Simulation summary

When Be on Al's site next to Sc on Al's site in wurtzite AlN (P63mc) (charge 0, spin 1/2, about C1 symmetry, nucleus: Al with 4 N at 1.86 to 1.89 Å, 1.89 Å from the atom with the most spin) is calculated with PBEsol on HSE06 geometries (remark: the isotropic part lacks core polarization), the ²⁷Al Fermi contact coupling A_iso is -20.7 MHz and the ²⁷Al dipolar hyperfine coupling b (A∥ = a_iso + 2b) is 0.79 MHz.